Simulation summary

| crystal | symmetry | case | method | remark | valence band maximum below the vacuum level [eV] |
|---|---|---|---|---|---|
| BiCuO2 | C2/m | (010) surface, ending in BiCuO2 over BiCuO2, from the bulk band edges | HSE06 | - | 5.36 |
| huntite-type B₄Fe₃O₁₂Tb | - | (10-11) face, outermost layer O, subsurface O and B, from the bulk band edges | r²SCAN+U | 4f levels left out | 7.28 |
| antiferroelectric CNNa | - | (111) face, outermost layer C, subsurface Na, from the bulk band edges | r²SCAN | - | 7.11 |
| Zn3Sn2O7 | Cmc21 | (100) surface, ending in ZnO over O, from the bulk band edges | r²SCAN | - | 6.72 |